DFT results

* CdZnGe2P4 (I-4): DFT (r2SCAN) net magnetic moment μ 0.0 μ_B/atom
* LaYO3 (R-3): DFT (r2SCAN) net magnetic moment μ 0.0 μ_B/atom
* Ba4Mo14N21 (P-6): DFT (r2SCAN) net magnetic moment μ 0.0 μ_B/atom
* PdIn11W12O48 (Cm): r2SCAN+U (remark: the magnetic order is undecided) net magnetic moment μ 0.2 μ_B/atom
* La11LuZn11GeSi12 (P-6m2): DFT (r2SCAN) net magnetic moment μ 0.0 μ_B/atom
* PrSi2 (I41/amd): DFT (r2SCAN) (remark: 4f moments left out) net magnetic moment μ 0.0 μ_B/atom
* Pt27Cu5 (Cmmm): DFT (r2SCAN) net magnetic moment μ 0.0 μ_B/atom
* 3R-MoTe2: optB86b-vdW net magnetic moment μ 0.0 μ_B/atom
* NaOH·H2O (Pca21): r2SCAN+rVV10 net magnetic moment μ 0.0 μ_B/atom
* MgHg3SeS3 (Pmm2): r2SCAN+rVV10 net magnetic moment μ 0.0 μ_B/atom
* Rb2Ir2PtGe3 (Cmcm): DFT (r2SCAN) net magnetic moment μ 0.0 μ_B/atom
* TiGeO4 (P2/c): r2SCANh net magnetic moment μ 0.0 μ_B/atom